Calculations on Sb substituting for Se (site 4 of 4) in YSeF (P21/m) (1 in 16) with DFT (PBEsol) (remark: doubtful) yield a net spin moment of the cell of 0.333 μB and a largest spin moment on one atom of 0.126 μB.
Calculations on a neutral C vacancy in Hf4NbC4 (I4/m) (36-atom cell) with TASK yield a density of states within about 0.4 eV of the Fermi level of 0.364 states/eV per atom.
With DFT (PBEsol), we obtain for the (010) surface of CeSi (Pnma) (5.8 Å film) a mean distance to the nearest neighbour of 2.699 Å, a distance between the film's outermost nuclei of 3.924 Å and a shortest distance between two atoms of 2.386 Å.
With HSE06 hybrid DFT, we obtain for the (11-20) surface of V2ZnN (R-3m) (4.3 Å film) a computed band gap of 0.0 eV.
With r2SCAN meta-GGA, we obtain for MgLaPd (P-62m) a density of states within about 0.4 eV of the Fermi level of 0.715 states/eV per atom.
Calculations on Sc substituting for Co in hcp Co (P63/mmc) (1 in 36) with r2SCAN meta-GGA yield a density of states within about 0.4 eV of the Fermi level of 0.848 states/eV per atom, a spin polarisation near the Fermi level of -66.90 %, a net spin moment of the cell of 59.56 μB and a largest spin moment on one atom of 1.882 μB.
With DFT (PBEsol), we obtain for CdGaBiTe (Cm) an elastic Debye temperature of 171.2 K.
With DD-RSH-CAM, we obtain for iron substituting for molybdenum (Fe_Mo) (site 1 of 2) in WMoSeTe₃ (P3m1) (substitution level 1/6) (remark: doubtful: the moment doesn't fit the electron count, so bands are partly filled on this k-mesh) a computed gap between filled and empty levels of 0.000 eV, a net spin moment of the cell of 3 μB and a largest spin moment on one atom of 3.726 μB.
With HSE06 hybrid DFT, we obtain for a (101̄0) slab of Mn₂Ga₂Si (P3̄m1) (10.4 Å thick layer) a computed band gap of 0.0 eV.
With r2SCAN meta-GGA, we obtain for KNi₂TeSe (Cmcm) a formation energy of -0.5 eV/atom.
With DFT (PBEsol), we obtain for a neutral vacant platinum site (Va_Pt) (next to 7 Co, 1 Ni and 4 Pt) in Co₅Pt₆Ni (Immm) (36-atom supercell, referenced to the pure elements) a formation energy of 2.2 eV.
Calculations on Y₈As₃Te₄S (R3̄m) with r2SCAN meta-GGA yield a lattice constant a of 8.335 Å and a lattice constant c of 21.16 Å.
With DFT-LDA, we obtain for a neutral B interstitial in Nb2Cr (I4/mmm) (27-atom cell) a density of states within about 0.4 eV of the Fermi level of 0.959 states/eV per atom.
With SevenNet-0 (machine-learned potential), we obtain for a (0 0 1) slab of Ta₃Zn₂N (P4₁32) (3.5 Å thick layer) a surface energy of 2.1 J/m2.
Calculations on Lu substituting for Yb in YbIr2 (Fd-3m) (1 in 8) with r2SCAN meta-GGA yield a density of states within about 0.4 eV of the Fermi level of 0.734 states/eV per atom.
Calculations on a neutral Ti vacancy (site 4 of 5) in Ti5V3C4 (Cm) (36-atom cell) with r2SCAN meta-GGA yield a mean outward shift of the defect site's first shell of neighbours of 0.053 Å and a largest shift of a host atom of 0.115 Å.
Calculations on a (1 1 0) slab of Tl₂ReCl₂Br₄ (C2/m) (5.7 Å thick layer) with HSE06 hybrid DFT (remark: not the ground state) yield a largest spin moment on one atom of 2.107 μB.
With DFT (PBEsol), we obtain for a neutral cesium self-interstitial (Csᵢ) in CsLiCu₂Br₄ (I222) (32-atom supercell, referenced to the pure elements) a formation energy of 0.0 eV.
Calculations on Ta₂RuRhGaAl (Amm2) with DFT (PBEsol) (remark: doubtful: it relaxed to a cell whose proportions differ from the given one's by over 8%) yield a density of states within about 0.4 eV of the Fermi level of 0.449 states/eV per atom, a shear modulus (Hill average) of 69.08 GPa, a Young's modulus (Hill average) of 187.5 GPa, an energy of mixing from Ta2Rh2GaAl and Ta2Ru2GaAl in the P-6m2 structure of -14.15 meV/atom, a Poisson's ratio (Hill average) of 0.357 and a longitudinal speed of sound in a polycrystal of 5.025 km/s.
Calculations on neutral antisite tungsten on the titanium sublattice (W_Ti) (site 1 of 2) in Ti₂TaW₂N₅ (P3m1) (40-atom supercell, referenced to the pure elements) with HSE06 hybrid DFT (remark: doubtful: it includes the strain energy of another functional's geometry) yield a formation energy of 2.1 eV.
With optPBE-vdW, we obtain for aluminum substituting for gallium (Al_Ga) in Ga₂Se₂Te (I4₁md) (substitution level 1/12) (remark: doubtful: it includes the strain energy of another functional's geometry) a substitution energy of -0.7 eV.
Calculations on calcium substituting for titanium (Ca_Ti) in AlB2-type titanium diboride (substitution level 1/8) with DFT (PBEsol) yield a density of states within about 0.4 eV of the Fermi level of 0.177 states/eV per atom.
Calculations on a (0 0 1) slab of HfNbSn (I4/mmm) (7.6 Å thick layer) with DFT-LDA yield a computed band gap of 0.0 eV.
With DFT (PBEsol), we obtain for a (11-20) film of Sc4Pt2CuZn (about 9 Å thick ({110} on the underlying cubic axes), with Au for the outermost Cu) a work function of 3.7 eV.